Simulation summary

1. (110) intermetallic Sc4CoCu3 surface (space group #123), t_film = 11.2 Å: GGA-PBEsol mean NN distance 2.637 Å, extent of the slab's atomic coordinates along the surface normal 9.121 Å, shortest interatomic distance d_min 2.448 Å